DFT results

| Compound | Space group | Case | Theory | Remark | Result |
|---|---|---|---|---|---|
| CaBi2RuO6 (calcium bismuth ruthenium oxide) | R3, No. 146 | point defect F(i) (q = 0), supercell of 30 atoms | HSE | - | average DOS within approximately ±0.4 eV of the Fermi level 0.013 states/eV per atom; M_tot per cell 7 Bohr magnetons; maximum local spin moment 1.731 Bohr magnetons |
| intermetallic CaCuAl | P31m, No. 157 | point defect Zn(Al), site fraction 1/9 | HSE | - | average DOS within approximately ±0.4 eV of the Fermi level 0.383 states/eV per atom |
| Ta5Cu4Ge4 | P-1 | - | HISS | - | average DOS within approximately ±0.4 eV of the Fermi level 0.212 states/eV per atom |
| intermetallic V7Ni | Im-3m, No. 229 | - | r²SCAN | - | average DOS within approximately ±0.4 eV of the Fermi level 1.311 states/eV per atom |
| Y4Cu2ZnGa | R-3m | neutral Y vacancy (next to 4 Cu, 3 Ga and 1 Zn), 32-atom cell | r2SCAN+SOC | - | average DOS within approximately ±0.4 eV of the Fermi level 0.691 states/eV per atom |
| CoNi6Cu | P4/mmm | Ag substituting for Ni (next to 4 Co and 8 Ni), 1 in 24 | N12 | - | average DOS within approximately ±0.4 eV of the Fermi level 1.334 states/eV per atom; spin polarisation of the electronic states near the Fermi level -58.89 %; M_tot per cell 17.75 Bohr magnetons; maximum local spin moment 1.629 Bohr magnetons |
| A15 trivanadium silicide | Pm-3n, No. 223 | - | GGA-PBEsol | - | average DOS within approximately ±0.4 eV of the Fermi level 1.244 states/eV per atom |
| Pt2B (platinum boride) | P6_3/mmc, No. 194 | point defect Li(Pt), 25% Li doping | TM | - | average DOS within approximately ±0.4 eV of the Fermi level 0.425 states/eV per atom |
| intermetallic La6Ru2Zn | C2/m, No. 12 | point defect Ga(Zn), site fraction 1/4 | GGA-PBEsol | - | average DOS within approximately ±0.4 eV of the Fermi level 0.974 states/eV per atom |
| Ag8Al7Sn | R-3m | middle pair | r²SCAN | - | average DOS within approximately ±0.4 eV of the Fermi level 0.275 states/eV per atom |
| Hf5Te4 (hafnium telluride) | I4/m, No. 87 | - | LDA | - | average DOS within approximately ±0.4 eV of the Fermi level 0.591 states/eV per atom |
| germanium ditelluride | P-3m1, No. 164 | - | r2SCAN+rVV10 | - | average DOS within approximately ±0.4 eV of the Fermi level 0.546 states/eV per atom |
| Hf2Ge (hafnium germanide) | I4/mcm, No. 140 | point defect Sr(Hf), site fraction 1/16 | optB88-vdW | - | average DOS within approximately ±0.4 eV of the Fermi level 0.608 states/eV per atom |
| intermetallic AgCu2Al5 | Cm, No. 8 | - | AM05 | - | average DOS within approximately ±0.4 eV of the Fermi level 0.290 states/eV per atom |
| intermetallic PdAu | C2/m, No. 12 | point defect Au(Pd) (q = 0), supercell of 36 atoms | vdW-DF3-opt1 | doubtful: the average over energy may be far from the value at the Fermi level itself, and can even change the other way | average DOS within approximately ±0.4 eV of the Fermi level 0.871 states/eV per atom |
| intermetallic Sc3CoCu2 | Cmmm, No. 65 | - | MN15-L | - | average DOS within approximately ±0.4 eV of the Fermi level 0.621 states/eV per atom; spin polarisation of the electronic states near the Fermi level 2.68 %; maximum local spin moment 1.503 Bohr magnetons |
| intermetallic PtAg3Cu4 | Pmm2, No. 25 | - | WC | - | average DOS within approximately ±0.4 eV of the Fermi level 0.274 states/eV per atom |
| intermetallic Nb6FeRh | Pm-3, No. 200 | point defect Ru(Rh), site fraction 1/4 | r2SCAN+rVV10 | doubtful: the average over energy may be far from the value at the Fermi level itself, and can even change the other way | average DOS within approximately ±0.4 eV of the Fermi level 0.739 states/eV per atom |
| RuSnSe (ruthenium tin selenide) | P2_1/c, No. 14 | - | GGA-PBEsol | - | average DOS within approximately ±0.4 eV of the Fermi level 0.724 states/eV per atom; modulus of rigidity (Hill average) 39.79 GPa; Young's modulus (Voigt–Reuss–Hill average) 107.2 GPa; ν (Hill average) 0.346; longitudinal acoustic velocity (polycrystalline average) 4.509 km s⁻¹; transverse sound velocity vt of the polycrystalline aggregate 2.187 km s⁻¹ |
| Zr4Ti7VMo4 | I4/mmm | middle pair | r²SCAN | - | average DOS within approximately ±0.4 eV of the Fermi level 1.321 states/eV per atom; pairwise interaction energy ΔE_int (positive = repulsive) 0.008 eV |
| Fe6Al2B (iron aluminum boride) | P-62m, No. 189 | point defect N(i) (q = 0), supercell of 27 atoms | vdW-DF2 | - | average DOS within approximately ±0.4 eV of the Fermi level 0.816 states/eV per atom; spin polarisation of the electronic states near the Fermi level -30.12 %; M_tot per cell 33.27 Bohr magnetons; maximum local spin moment 2.121 Bohr magnetons |
| Nb2Te (niobium telluride) | C2/m, No. 12 | - | GGA-PBEsol | - | average DOS within approximately ±0.4 eV of the Fermi level 0.625 states/eV per atom |
| intermetallic W3Mo | P4/mmm, No. 123 | point defect C(i) (q = 0), supercell of 32 atoms | GGA-PBEsol | - | average DOS within approximately ±0.4 eV of the Fermi level 0.559 states/eV per atom |
| intermetallic Ta2Ru3 | I4/mmm, No. 139 | point defect Vac(Ru) (q = 0) (next to 6 Ru and 8 Ta), supercell of 25 atoms | revTPSS | - | average DOS within approximately ±0.4 eV of the Fermi level 0.636 states/eV per atom |
| quadruple perovskite CdCu3Fe4O12 | - | point defect Vac(O) (q = 0), supercell of 40 atoms | r2SCAN+rVV10 | - | average DOS within approximately ±0.4 eV of the Fermi level 0.196 states/eV per atom; spin polarisation of the electronic states near the Fermi level 6.67 %; M_tot per cell 27.98 Bohr magnetons; maximum local spin moment 3.659 Bohr magnetons |
| ZrHfAsP | P-3m1, No. 164 | point defect P(As) (q = 0), supercell of 32 atoms | HSE | - | average DOS within approximately ±0.4 eV of the Fermi level 0.222 states/eV per atom |
| intermetallic BaZn5 | Cmcm, No. 63 | point defect Au(Zn) (site 2 of 3), site fraction 1/20 | HSE | - | average DOS within approximately ±0.4 eV of the Fermi level 0.362 states/eV per atom |
| intermetallic Ca3Ni6Cu2Al | C2/m, No. 12 | - | BEEF-vdW | - | average DOS within approximately ±0.4 eV of the Fermi level 0.630 states/eV per atom |
| Sn3GeSi12 | Cm, No. 8 | point defect Sn(Si) (q = 0) (site 5 of 12), supercell of 32 atoms | r²SCAN | - | average DOS within approximately ±0.4 eV of the Fermi level 0.110 states/eV per atom |
| L21 AlCo2Nb | - | point defect Mo(Nb), site fraction 1/8 | r²SCAN | - | average DOS within approximately ±0.4 eV of the Fermi level 0.218 states/eV per atom; spin polarisation of the electronic states near the Fermi level 92.04 %; M_tot per cell 17 Bohr magnetons; maximum local spin moment 1.246 Bohr magnetons |
| Ca3Ir2Ga | R-3c | Li substituting for Ga, 1 in 4 | HSE | - | average DOS within approximately ±0.4 eV of the Fermi level 0.391 states/eV per atom |
| intermetallic AgAl5 | P3m1, No. 156 | point defect Au(Ag) (site 2 of 2), site fraction 1/8 | GGA-PBEsol | - | average DOS within approximately ±0.4 eV of the Fermi level 0.375 states/eV per atom |